Crystal  System  Theory  Ti 3d AO contribution to the excess-electron MO (optimized anion) [%]  Proportion of the added electron's orbital lying outside the occupied shells of the free atoms at the optimized anion geometry [%]  RMS orbital radius of the additional electron in the relaxed negative ion [angstrom]
gaseous Ti(SMe)4  name: tetrakis(methanethiolato)titanium  ωB97M-V//ωB97X-D3(BJ)  89  4  1.3